Computed values

Crystal & Case & Functional & Remark & Result \\
\hline
Si–O scission (cluster: Si(CH$_{3}$)(OH)$_{2}$-OSiH$_{3}$, model for: low-k OSG, etchant: NH$_{3}$, solvent: water) & 3 further explicit waters, etchant at 1 mol/L, associative path & ωB97M-V/C-PCM//B3LYP-D4 & this method missed its lab check & maximum Gibbs energy rise from the reactants or any minimum to a later transition state at 25 °C 116.9 kJ/mol; common logarithm of the transition-state theory (TST) rate per bond per second in 1 molar etchant at 25 °C -7.7 \\
H$_{2}$O$_{2}$-mediated oxidation of the silicon model compound SiH(SiH$_{3}$)$_{2}$–H at the Si–H bond in aqueous solution & 3 further explicit waters, etchant at 1 mol/L, an alternative to the lowest path found, one-step oxidation & ωB97M-V/C-PCM//B3LYP-D4 & this method missed its lab check; a closed shell was kept, though an open one is lower; probably too high, as this functional overestimates saddles with a long O-O bond & maximum Gibbs energy rise from the reactants or any minimum to a later transition state at 25 °C 183.9 kJ/mol \\
reaction of NH$_{3}$ with Si(OSiH$_{3}$)$_{2}$F–OSiH$_{3}$ (model compound for SiO$_{2}$) that cleaves the Si–O linkage in aqueous solution & 3 further explicit waters, etchant at 1 mol/L, associative path & PBE0-D3(BJ)/SMD//B3LYP-D4 & this method missed its lab check & maximum Gibbs energy rise from the reactants or any minimum to a later transition state at 25 °C 78.5 kJ/mol; common logarithm of the transition-state theory (TST) rate per bond per second in 1 molar etchant at 25 °C -1.0 \\
aqueous reaction between the OH⁻ anion and Si(SiH$_{3}$)F$_{2}$-H (a cluster analogue of silicon) that breaks the Si–H bond & 3 further explicit waters, etchant at 1 mol/L, associative path & LC-ωPBE-D3(BJ)/SMD//B3LYP-D4 & this method missed its lab check & maximum Gibbs energy rise from the reactants or any minimum to a later transition state at 25 °C 79.3 kJ/mol; common logarithm of the transition-state theory (TST) rate per bond per second in 1 molar etchant at 25 °C -1.1 \\
oxidation of the Ge–Si bond in Ge(OSiH$_{3}$)$_{2}$(SiH$_{3}$)-SiH$_{3}$ (a cluster model of native-oxide-covered SiGe) by aqueous H$_{2}$O$_{2}$ & 3 further explicit waters, etchant at 1 mol/L, an alternative to the lowest path found, multistep oxidation & r2SCAN-D4/SMD//B3LYP-D4 & this method missed its lab check; ωB97M-V's barriers for Ge and SiGe are far above those from measured etch rates & maximum Gibbs energy rise from the reactants or any minimum to a later transition state at 25 °C 67.5 kJ/mol \\
breaking of the Si-O bond in a cluster model of SiO$_{2}$, Si(OH)$_{3}$-OSi(OH)F$_{2}$, on reaction with OH⁻ in the aqueous phase & 3 further explicit waters, etchant at 1 mol/L, associative path & r2SCAN-D4/SMD//B3LYP-D4 & this method missed its lab check & maximum Gibbs energy rise from the reactants or any minimum to a later transition state at 25 °C 63.6 kJ/mol; common logarithm of the transition-state theory (TST) rate per bond per second in 1 molar etchant at 25 °C 1.7 \\
splitting of the silicon–hydrogen bond of SiH(GeH$_{3}$)F–H (a cluster mimicking SiGe) by the OH⁻ anion in water & 3 further explicit waters, etchant at 1 mol/L, an alternative to the lowest path found, associative path & PBE0-D3(BJ)/SMD//B3LYP-D4 & this method missed its lab check; rough, as a constrained structure stands in for a saddle & maximum Gibbs energy rise from the reactants or any minimum to a later transition state at 25 °C 47.9 kJ/mol \\
reaction of H$_{3}$PO$_{4}$ with In(OH)$_{2}$(H$_{2}$O)–OIn(OH)$_{2}$(H$_{2}$O) (model compound for In$_{2}$O$_{3}$) that cleaves the In–O linkage in aqueous solution & 3 further explicit waters, etchant at 1 mol/L, an alternative to the lowest path found, a path on which the metal first binds the new group & ωB97M-V/C-PCM//B3LYP-D4 & this method missed its lab check; the metal has fewer neighbors than in many solids, so may react far more easily than its film; the metal may hold too few waters; ωB97M-V's barriers on metals are below measured ones; forms with a further bridge, which can be much lower, were left out & maximum Gibbs energy rise from the reactants or any minimum to a later transition state at 25 °C 46.4 kJ/mol \\
aqueous cleavage of the P-O bond of [P(O)(OH)2-OP(O)2(OH)]⁻ by water & 3 further explicit waters, in pure water, an alternative to the lowest path found, dissociative path & r2SCAN-D4/SMD//B3LYP-D4 & this method missed its lab check; rough, as a constrained structure stands in for a saddle & maximum Gibbs energy rise from the reactants or any minimum to a later transition state at 25 °C 119.5 kJ/mol \\
Si–H bond oxidation in SiH$_{2}$F-H by aqueous peracetic acid (PAA) & 3 further explicit waters, etchant at 1 mol/L, multistep oxidation & ωB97M-V/C-PCM//B3LYP-D4 & this method missed its lab check & maximum Gibbs energy rise from the reactants or any minimum to a later transition state at 25 °C 97.8 kJ/mol; common logarithm of the transition-state theory (TST) rate per bond per second in 1 molar etchant at 25 °C -4.3 \\
aqueous cleavage of the Zn-O bond of Zn(OH)(H2O)2-OZn(OH)(H2O)2 (a cluster model of an oxide of In, Ga, Zn or Sn, such as IGZO or ITO) by HF2⁻ with NH4⁺ & 3 further explicit waters, etchant at 1 mol/L, its parts already together, a path on which the metal first binds the new group & r2SCAN-D4/SMD//B3LYP-D4 & this method missed its lab check; the metal has fewer neighbors than in many solids, so may react far more easily than its film; the metal may hold too few waters; ωB97M-V's barriers on metals are below measured ones; forms with a further bridge, which can be much lower, were left out & overall free-energy barrier ΔG‡ (25 °C, largest climb from the reactants or any earlier minimum, even an off-pathway one) 36.5 kJ/mol; log10 of the Eyring rate constant per bond (s⁻¹) at 25 °C and 1 M preassociated etchant 6.4 \\
the aqueous cleavage of the Ge-O bond of Ge(OH)3-OGe(OH)3 (a cluster model of GeO2) by acid hydrolysis with H3O⁺ & 3 further explicit waters, etchant at 1 mol/L, an alternative to the lowest path found, associative path & PBE0-D3(BJ)/SMD//B3LYP-D4 & this method missed its lab check; probably too high, as the hydronium must stay beside the bond & maximum Gibbs energy rise from the reactants or any minimum to a later transition state at 25 °C 52.3 kJ/mol \\
Si–Ge bond cleavage in SiH$_{2}$(GeH$_{3}$)-GeH$_{3}$ (a cluster model of SiGe) by F⁻ in aqueous solution & 3 further explicit waters, etchant at 1 mol/L, an alternative to the lowest path found, associative path & r2SCAN-D4/SMD//B3LYP-D4 & this method missed its lab check; rough, as a constrained structure stands in for a saddle; ωB97M-V's barriers for Ge and SiGe are far above those from measured etch rates & maximum Gibbs energy rise from the reactants or any minimum to a later transition state at 25 °C 77.9 kJ/mol \\
Si–Si bond scission by OH⁻ in water for the silicon model cluster Si(OH)$_{3}$–SiH$_{3}$ & 4 further explicit waters, etchant at 1 mol/L, associative path & DLPNO-CCSD(T)/CBS//B3LYP-D4 plus ωB97M-V/SMD solvation & this method missed its lab check & maximum Gibbs energy rise from the reactants or any minimum to a later transition state at 25 °C 59.1 kJ/mol; common logarithm of the transition-state theory (TST) rate per bond per second in 1 molar etchant at 25 °C 2.4 \\
Ge–N bond cleavage in Ge(OH)$_{3}$-NH$_{2}$ (a cluster model of the oxidized germanium nitride surface) by F⁻ in aqueous solution & 3 further explicit waters, etchant at 1 mol/L, associative path & LC-ωPBE-D3(BJ)/SMD//B3LYP-D4 & this method missed its lab check & maximum Gibbs energy rise from the reactants or any minimum to a later transition state at 25 °C 46.1 kJ/mol; common logarithm of the transition-state theory (TST) rate per bond per second in 1 molar etchant at 25 °C 4.7 \\
the aqueous cleavage of the Si-N bond of Si(OH)2-NH in the ring Si(OH)2NH(SiH2NH) (a cluster model of silicon nitride) by OH⁻ & 3 further explicit waters, etchant at 1 mol/L, an alternative to the lowest path found, direct path with no adduct & ωB97M-V/SMD//B3LYP-D4 & this method missed its lab check; ωB97M-V's Si-N barriers are far below those from measured etch rates & maximum Gibbs energy rise from the reactants or any minimum to a later transition state at 25 °C 47.5 kJ/mol \\
Ge-Si bond oxidation in SiGe (modeled as a Ge(SiH$_{3}$)(OH)$_{2}$-SiH$_{3}$ cluster) by peracetic acid (PAA) in aqueous solution & 3 further explicit waters, etchant at 1 mol/L, an alternative to the lowest path found, multistep oxidation & ωB97M-V/C-PCM//B3LYP-D4 & this method missed its lab check; ωB97M-V's barriers for Ge and SiGe are far above those from measured etch rates & maximum Gibbs energy rise from the reactants or any minimum to a later transition state at 25 °C 79.2 kJ/mol \\
aqueous cleavage of the Si-O bond of Si(OH)3-OB(OH)3⁻ (a cluster model of borosilicate glass) by F⁻ & 3 further explicit waters, etchant at 1 mol/L, associative path & r2SCAN-D4/SMD//B3LYP-D4 & this method missed its lab check; continuum solvation is poor at so high a charge & maximum Gibbs energy rise from the reactants or any minimum to a later transition state at 25 °C 69.1 kJ/mol; common logarithm of the transition-state theory (TST) rate per bond per second in 1 molar etchant at 25 °C 0.7 \\
breaking of the silicon–silicon bond in Si(OH)$_{3}$-SiH$_{3}$ (a molecular model of silicon) by the F⁻ anion with the NH$_{4}$⁺ cation in water & 3 further explicit waters, etchant at 1 mol/L, its parts already together, an alternative to the lowest path found, associative path & ωB97M-V/C-PCM//B3LYP-D4 & this method missed its lab check & maximum Gibbs energy rise from the reactants or any minimum to a later transition state at 25 °C 52.0 kJ/mol \\
Ge–Si bond cleavage in Ge(SiH$_{3}$)(OH)$_{2}$-SiH$_{3}$ (a cluster model of SiGe) by F⁻ in aqueous solution & 3 further explicit waters, etchant at 1 mol/L, an alternative to the lowest path found, direct path with no adduct & r2SCAN-D4/SMD//B3LYP-D4 & this method missed its lab check; ωB97M-V's barriers for Ge and SiGe are far above those from measured etch rates & maximum Gibbs energy rise from the reactants or any minimum to a later transition state at 25 °C 117.6 kJ/mol \\
silicon nitride wet-etch step in which aqueous H$_{3}$O⁺ breaks the Si-N bond of the model cluster Si(OH)$_{3}$-NH$_{2}$ by acid hydrolysis & no further explicit waters, etchant at 1 mol/L, associative path & PBE0-D3(BJ)/SMD//B3LYP-D4 & this method missed its lab check; with so few waters the separated reactants lie too high, so the etchant seems too reactive; ωB97M-V's Si-N barriers are far below those from measured etch rates & maximum Gibbs energy rise from the reactants or any minimum to a later transition state at 25 °C 77.5 kJ/mol; common logarithm of the transition-state theory (TST) rate per bond per second in 1 molar etchant at 25 °C -0.8 \\
aqueous Si etch reaction in which HF aided by acetic acid cleaves the Si-Si bond of the model cluster SiH(SiH$_{3}$)$_{2}$-SiH$_{3}$ & 3 further explicit waters, etchant at 1 mol/L, its parts already together, associative path & LC-ωPBE-D3(BJ)/SMD//B3LYP-D4 & this method missed its lab check & maximum Gibbs energy rise from the reactants or any minimum to a later transition state at 25 °C 137.6 kJ/mol; log10 of the Eyring rate constant per bond (s⁻¹) at 25 °C and 1 M preassociated etchant -11.3 \\
the aqueous cleavage of the Si-O bond of Si(OSiH3)F2-OSiH3 (a cluster model of SiO2) by water (helped by HF) & 3 further explicit waters, etchant at 1 mol/L, an alternative to the lowest path found, associative path & ωB97M-V/C-PCM//B3LYP-D4 & this method missed its lab check & maximum Gibbs energy rise from the reactants or any minimum to a later transition state at 25 °C 76.3 kJ/mol \\
the aqueous cleavage of the Si-Ge bond of Si(GeH3)3-GeH3 (a cluster model of SiGe) by F⁻ & 3 further explicit waters, etchant at 1 mol/L, associative path & ωB97M-V/SMD//B3LYP-D4 & this method missed its lab check; ωB97M-V's barriers for Ge and SiGe are far above those from measured etch rates & maximum Gibbs energy rise from the reactants or any minimum to a later transition state at 25 °C 104.7 kJ/mol; common logarithm of the transition-state theory (TST) rate per bond per second in 1 molar etchant at 25 °C -5.5; log10 k$_{Eyring}$ (second order, per bond, k in L mol⁻¹ s⁻¹, dilute limit, 25 °C) -5.5 \\
the aqueous cleavage of the Si-O bond of Si(CH3)(OH)2-OSiH3 (a cluster model of a low-k organosilicate) by HF with HCl & 3 further explicit waters, etchant at 1 mol/L, its parts already together, an alternative to the lowest path found, associative path & ωB97M-V/C-PCM//B3LYP-D4 & this method missed its lab check & maximum Gibbs energy rise from the reactants or any minimum to a later transition state at 25 °C 59.8 kJ/mol \\
the aqueous oxidation of the Ge-Si bond of Ge(OSiH3)2(SiH3)-SiH3 (a cluster model of SiGe under its native oxide) by HO2⁻ & 3 further explicit waters, etchant at 1 mol/L, multistep oxidation & r2SCAN-D4/SMD//B3LYP-D4 & this method missed its lab check; ωB97M-V's barriers for Ge and SiGe are far above those from measured etch rates & maximum Gibbs energy rise from the reactants or any minimum to a later transition state at 25 °C 19.5 kJ/mol; common logarithm of the transition-state theory (TST) rate per bond per second in 1 molar etchant at 25 °C 9.4 \\
breaking of the silicon–silicon bond in Si(SiH$_{3}$)(OH)$_{2}$-SiH$_{3}$ (a molecular model of silicon) by the F⁻ anion with the NH$_{4}$⁺ cation in water & 3 further explicit waters, etchant at 1 mol/L, its parts already together, associative path & PBE0-D3(BJ)/SMD//B3LYP-D4 & this method missed its lab check & maximum Gibbs energy rise from the reactants or any minimum to a later transition state at 25 °C 46.9 kJ/mol; log10 of the Eyring rate constant per bond (s⁻¹) at 25 °C and 1 M preassociated etchant 4.6 \\
the aqueous cleavage of the Ga-O bond of GaF2(H2O)-OGa(OH)2(H2O) (a cluster model of Ga2O3) by H2O2 (keeping its O-O bond) & 3 further explicit waters, etchant at 1 mol/L, an alternative to the lowest path found, a path on which the metal first binds the new group & PBE0-D3(BJ)/SMD//B3LYP-D4 & this method missed its lab check; the metal has fewer neighbors than in many solids, so may react far more easily than its film; the metal may hold too few waters; ωB97M-V's barriers on metals are below measured ones; forms with a further bridge, which can be much lower, were left out & maximum Gibbs energy rise from the reactants or any minimum to a later transition state at 25 °C 40.8 kJ/mol \\
Si–C bond hydrolysis of the low-k SiCOH model cluster Si(OSiH$_{3}$)$_{3}$-CH$_{3}$ in liquid water & 3 further explicit waters, in pure water, associative path & PBE0-D3(BJ)/SMD//B3LYP-D4 & this method missed its lab check & maximum Gibbs energy rise from the reactants or any minimum to a later transition state at 25 °C 200.1 kJ/mol; per-bond log10 TST rate (rate in s⁻¹) in water alone at T = 25 °C -22.3 \\
silicon nitride wet-etch step in which aqueous H$_{3}$O⁺ breaks the Si-N bond of the model cluster Si(NH$_{2}$)$_{2}$(OH)-NHSiH$_{3}$ by acid hydrolysis & no further explicit waters, etchant at 1 mol/L, associative path & PBE0-D3(BJ)/SMD//B3LYP-D4 & this method missed its lab check; probably overstates the barrier, as another protonated group would leave first; with so few waters the separated reactants lie too high, so the etchant seems too reactive; ωB97M-V's Si-N barriers are far below those from measured etch rates & maximum Gibbs energy rise from the reactants or any minimum to a later transition state at 25 °C 114.0 kJ/mol; common logarithm of the transition-state theory (TST) rate per bond per second in 1 molar etchant at 25 °C -7.2 \\
aqueous cleavage of the Si-O bond of Si(OSiH3)2(SiH3)-OSiH3 (a cluster model of silicon's native oxide) by HF with H3O⁺ & 3 further explicit waters, etchant at 1 mol/L, its parts already together, associative path & ωB97M-V/SMD//B3LYP-D4 & this method missed its lab check & maximum Gibbs energy rise from the reactants or any minimum to a later transition state at 25 °C 63.0 kJ/mol; log10 of the Eyring rate constant per bond (s⁻¹) at 25 °C and 1 M preassociated etchant 1.8 \\
Si(SiH$_{3}$)(SnH$_{3}$)(OH)-H + HF (Si-H cleavage in water, SiGeSn cluster model) & 3 further explicit waters, etchant at 1 mol/L, associative path & LC-ωPBE-D3(BJ)/SMD//B3LYP-D4 & this method missed its lab check & maximum Gibbs energy rise from the reactants or any minimum to a later transition state at 25 °C 70.0 kJ/mol; common logarithm of the transition-state theory (TST) rate per bond per second in 1 molar etchant at 25 °C 0.5 \\